Pd4Ag2ZnHg (P4/mmm)
functional: DFT-LDA
formation energy: -0.28 eV/atom

rhombohedral TiCaF6 (R-3m)
functional: RPA@r²SCAN
formation energy: -3.66 eV/atom

orthorhombic NiHf3O (Cmcm)
functional: HSE
formation energy: -1.29 eV/atom

hexagonal ZnCaGe (P63/mmc)
functional: r²SCAN
formation energy: -0.62 eV/atom

orthorhombic SnSiGe2 (Pmc21)
functional: PBEsol+D3(BJ)
formation energy: 0.06 eV/atom

K3MgZn2Sb3O12 (C2)
functional: SevenNet-l3i5 (machine-learned potential)
formation energy: -1.55 eV/atom

tetragonal W5Ti4Ta (P4/mmm)
functional: r²SCAN+D3(BJ)+SOC
formation energy: 0.09 eV/atom

monoclinic Pb3Ru7 (C2/m)
functional: rMS-RPBEl
remark: doubtful: it includes the strain energy of another functional's geometry
formation energy: 0.62 eV/atom

orthorhombic CuV5C2 (Immm)
functional: r²SCAN+SOC
remark: doubtful: it includes the strain energy of another functional's geometry
formation energy: -0.36 eV/atom

rhombohedral Zr6CSb (R-3)
functional: r²SCAN+SOC
formation energy: -0.49 eV/atom

rhombohedral UGd6O12 (R-3)
functional: GGA-PBEsol
formation energy: -3.54 eV/atom

tetragonal BiPd6Pb (P4/mmm)
functional: PET-MAD-S 1.6 (machine-learned potential)
formation energy: -0.29 eV/atom

trigonal CdSb2 (P-3m1)
functional: RPA@r²SCAN
formation energy: 0.08 eV/atom

Cu9ZnGa2 (P4/mmm)
functional: PET-OMat-S (machine-learned potential)
formation energy: -0.09 eV/atom

Cd6SnSiNF (F-43m)
functional: PET-MAD-S 1.6 (machine-learned potential)
formation energy: 0.13 eV/atom

AgMoP2S6 (P2/c)
functional: rev-vdW-DF2
formation energy: -0.41 eV/atom

monoclinic ZnAuNi3 (C2/c)
functional: HSE
formation energy: 0.05 eV/atom

trigonal GeSn4S7Se3 (P3m1)
functional: SOGGA
remark: doubtful: it includes the strain energy of another functional's geometry
formation energy: -0.37 eV/atom

rhombohedral B5P2AsSb2 (R3m)
functional: GGA-PBEsol
formation energy: 0.10 eV/atom

trigonal WLiRbO4 (P31c)
functional: HSE
formation energy: -2.26 eV/atom

trigonal Ti2Sn3Se7Te3 (P3m1)
functional: r²SCAN+rVV10
formation energy: -0.63 eV/atom

LaZrP2 (R-3m)
functional: SCAN+rVV10
remark: doubtful: it includes the strain energy of another functional's geometry
formation energy: -1.65 eV/atom

trigonal TlBaO6I (P312)
functional: PBEsol+D3(BJ)
remark: doubtful: it includes the strain energy of another functional's geometry
formation energy: -1.14 eV/atom

cubic CuCoIrTi (F-43m)
functional: r²SCAN
formation energy: -0.33 eV/atom